transition-state theory on rev-vdW-DF2//r²SCAN+rVV10 (no better than guessing on published processes) run on Si(100)-(2×1), with one NH2 and one H on each dimer, and every NH2 on the same side of the row versus methylated amorphous SiO2 (a model of SiOCH), with 2.8 Si-CH3 and 1.4 OH per nm², initial uptake of tricarbonyl(2,3-dimethylbutadiene)ruthenium with no inhibitor, precursor at 10 Pa (remark: this method missed its lab check on sticking probabilities; first steps on ideal surfaces, not a film's selectivity; one patch of a glass that a learned potential made; the slab may have a lower form; this approach missed its lab check on selectivity; uptake on SiOCH may be too low) finished: log10 rate ratio for precursor uptake on nitrided Si versus SiOCH (nitrided Si over SiOCH) at 150 °C = -4.0